With DFT (r2SCAN), we obtain for LiIr2Ge2 (space group I4/mmm) a volume of 17.0 Å³/atom.